{"formula": "O vacancy with added NH near the a-HfO2/a-In2O3 interface", "case": "within non-crystalline In2O3, 2.4 Å from interface no. 1", "xc": "HISS", "remark": "one site in one model; a lower structure may be missing; the passivant doesn't stay bonded at the defect; the defect moves or rebonds away from this site; includes a wider rearrangement of the stack; not checked against measurements", "binding energy with respect to a gas-phase NH radical (positive when bound) for EF at the valence band edge of amorphous In2O3 [eV]": 9.07}